At the r2SCAN level, a neutral vacant Au site (Va$_\text{Au}$) in Cu$_4$Au$_2$La$_3$ in C2/m (supercell size: 27 atoms) shows a density of states within about 0.4 eV of the Fermi level of 0.676 states/eV per atom.
At the LDA level, In$_2$AuZr in P4/mmm shows a density of states within about 0.4 eV of the Fermi level of 0.432 states/eV per atom.
According to optB86b-vdW, In substituting for Ag (site 1 of 2) in MnAu12Ag3 in P4/mmm (1 in 6) has a density of states within about 0.4 eV of the Fermi level of 0.335 states/eV per atom, a spin polarisation near the Fermi level of -12.79 %, a net spin moment of the cell of 8.843 μB and a largest spin moment on one atom of 4.004 μB.
At the PBEsol level, Pb$_4$Ru$_4$Y$_3$LaSi$_4$ in Cm shows a density of states within about 0.4 eV of the Fermi level of 0.402 states/eV per atom and an energy of mixing from LaRuPbSi and YRuPbSi in the P21/m structure of 5.144 meV/atom.
According to HSE06, a neutral vacant Mn site (Va$_\text{Mn}$) (12-fold site) in Mn$_4$C in Pm$\bar{3}$m (supercell size: 40 atoms) has a density of states within about 0.4 eV of the Fermi level of 0.485 states/eV per atom, a spin polarisation near the Fermi level of -50.13 %, a net spin moment of the cell of 115.8 μB and a largest spin moment on one atom of 4.260 μB.
According to HSE06, a neutral native Al interstitial (Al$_\text{i}$) in Al$_3$Ni$_2$Ta in P4/mmm (supercell size: 24 atoms) (remark: doubtful: a label or description may not fit the structure that was computed) has a density of states within about 0.4 eV of the Fermi level of 0.222 states/eV per atom.
At the r2SCAN level, a substitutional Al impurity at the Sn site (Al$_\text{Sn}$) in SnIn$_6$ in R$\bar{3}$ (1 out of 5) (remark: doubtful) shows a density of states within about 0.4 eV of the Fermi level of 0.499 states/eV per atom.
At the PBEsol level, a substitutional Mo impurity at the vanadium site (Mo$_\text{V}$) in Cr$_3$V in P4/mmm (1 out of 8) shows a density of states within about 0.4 eV of the Fermi level of 0.614 states/eV per atom.
According to vdW-DF-C09, a neutral In vacancy in LaPd3In2 in P63/mmc (36-atom cell) has a density of states within about 0.4 eV of the Fermi level of 0.551 states/eV per atom.
At the rev-vdW-DF2 level, Au$_2$CaSi$_2$ in I4/mmm shows a density of states within about 0.4 eV of the Fermi level of 0.298 states/eV per atom.
At the rVV10 level, a substitutional Cd impurity at the Cu site (Cd$_\text{Cu}$) in CuCoF$_6$ in C2/m (1 out of 4) shows a density of states within about 0.4 eV of the Fermi level of 0.453 states/eV per atom, a spin polarisation near the Fermi level of -85.92 %, a net spin moment of the cell of 7 μB and a largest spin moment on one atom of 0.778 μB.
According to r2SCAN, a substitutional Cd impurity at the Ga site (Cd$_\text{Ga}$) (8-fold site) in Ga$_3$Co$_5$ in Cmmm (1 out of 12) has a density of states within about 0.4 eV of the Fermi level of 0.566 states/eV per atom, a spin polarisation near the Fermi level of -31.61 %, a net spin moment of the cell of 24.7 μB and a largest spin moment on one atom of 2.187 μB.
At the r2SCAN level, a substitutional Nb impurity at the Ti site (Nb$_\text{Ti}$) in WTiSi in Pnma (1 out of 8) shows a density of states within about 0.4 eV of the Fermi level of 0.457 states/eV per atom.
According to optB88-vdW, a substitutional Pt impurity at the Ir site (Pt$_\text{Ir}$) in IrLa$_2$Ca$_2$ in P2/m (1 out of 6) has a density of states within about 0.4 eV of the Fermi level of 0.958 states/eV per atom.
At the HSE12 level, a neutral Al antisite on the Ti site (Al$_\text{Ti}$) in Al$_5$Ti$_2$Zr in C2/m (supercell size: 32 atoms) shows a density of states within about 0.4 eV of the Fermi level of 0.295 states/eV per atom.
At the r²SCAN+SOC level, a substitutional O impurity at the P site (O$_\text{P}$) (site 1 of 2) in La$_4$P$_3$F in Cmmm (1 out of 12) shows a density of states within about 0.4 eV of the Fermi level of 0.425 states/eV per atom.
At the OFR2 level, a substitutional Ga impurity at the Si site (Ga$_\text{Si}$) in Zn$_4$Sc$_3$Si$_2$ in P31m (1 out of 6) shows a density of states within about 0.4 eV of the Fermi level of 0.324 states/eV per atom.
At the PBEsol level, a neutral vacant Nb site (Va$_\text{Nb}$) (site 2 of 3) in V$_2$WNb$_3$C$_6$ in Pm (supercell size: 24 atoms) shows a density of states within about 0.4 eV of the Fermi level of 0.384 states/eV per atom.
At the AM05 level, Sn substituting for Si in Ir2Si in Pnma (1 in 8) shows a density of states within about 0.4 eV of the Fermi level of 0.513 states/eV per atom.
At the r2SCAN level, a substitutional Ag impurity at the Mg site (Ag$_\text{Mg}$) (next to 6 Mg and 8 Sc) in AlSc$_6$Mg$_5$ in Cmmm (1 out of 15) shows a density of states within about 0.4 eV of the Fermi level of 0.871 states/eV per atom.
According to vdW-DF3-opt1, a substitutional S impurity at the C site (S$_\text{C}$) in Ru$_2$La$_2$CGe$_2$ in C2/m (1 out of 4) has a density of states within about 0.4 eV of the Fermi level of 0.553 states/eV per atom.
According to OFR2, AlCuNi$_2$ in I$\bar{4}$m2 has a density of states within about 0.4 eV of the Fermi level of 0.716 states/eV per atom.
At the HISS level, a substitutional P impurity at the Se site (P$_\text{Se}$) in Y$_2$TeSe in P6$_3$/mmc (1 out of 8) shows a density of states within about 0.4 eV of the Fermi level of 0.268 states/eV per atom.
According to HSE06, Rh$_2$AuIr$_{13}$ in C2 (two solute atoms far from each other) has a density of states within about 0.4 eV of the Fermi level of 0.686 states/eV per atom.